{"formula": "WC-type MoC", "case": "-0.75% biaxial strain in the (0001) plane", "xc": "PET-OMAD-S (machine-learned potential)", "volume [Å³ per atom]": 10.0}
{"formula": "Ag8SbP2", "sg": "C2/m, #12", "xc": "PET-OMat-S (machine-learned potential)", "shear modulus (Hill average) [GPa]": 13.01, "Young's modulus (Hill average) [GPa]": 36.78, "Poisson's ratio (Hill average)": 0.414, "longitudinal speed of sound in a polycrystal [km/s]": 3.279, "transverse speed of sound in a polycrystal [km/s]": 1.257, "elastic Debye temperature [K]": 158.5}
{"formula": "CuAu-ordered GaP0.5As0.5", "case": "-1% biaxial strain in the (001) plane", "xc": "GGA-PBEsol", "energy relative to the unstrained cell [meV/atom]": 1.862, "mean in-plane stress, positive in tension [GPa]": -1.328}
{"formula": "Lu2Ge2Te7", "sg": "C2/m", "xc": "PET-OMAD-S (machine-learned potential)", "lowest optical phonon at the zone centre (negative if imaginary) [cm⁻¹]": -86.81}
{"formula": "TaLaBa2O6", "sg": "R-3, #148", "xc": "G0W0+BSE", "remark": "doubtful", "binding energy of the lowest direct exciton [eV]": 0.670, "energy of the lowest bright exciton [eV]": 4.683, "refractive index at 589 nm with excitons": 2.207}
{"formula": "cubic perovskite CdCsCl3", "xc": "MACE-MPA-0 (machine-learned potential)", "bulk modulus [GPa]": 26}
{"formula": "Ga4SbN3", "sg": "P63mc", "xc": "HSE", "computed smallest direct gap [eV]": 0.233}
{"formula": "gamma-AlTi", "xc": "PET-OMat-S (machine-learned potential)", "remark": "without LO-TO splitting", "highest zone-center phonon frequency [cm⁻¹]": 291}
{"formula": "C4H6N4O3S2", "sg": "P-1, #2", "case": "at 4 GPa", "xc": "DD-r2SCANH", "computed band gap [eV]": 5.54}
{"formula": "ScPtCuAl", "sg": "F-43m", "xc": "GGA-PBEsol", "elastic constant C44 [GPa]": 56.37, "Poisson's ratio (Hill average)": 0.376, "longitudinal speed of sound in a polycrystal [km/s]": 4.685, "transverse speed of sound in a polycrystal [km/s]": 2.090, "elastic Debye temperature [K]": 283.8}
{"formula": "YCa3", "sg": "Cmmm, #65", "case": "at 6 GPa", "xc": "WC", "density of states within about 0.2 eV of the Fermi level [states/eV per atom]": 1.445, "mean Fermi velocity [10⁵ m/s]": 1.662}
{"formula": "MnMg7O8", "sg": "P4/mmm, #123", "case": "+0.5% uniaxial strain along [110]", "xc": "HSE", "computed band gap [eV]": 2.34}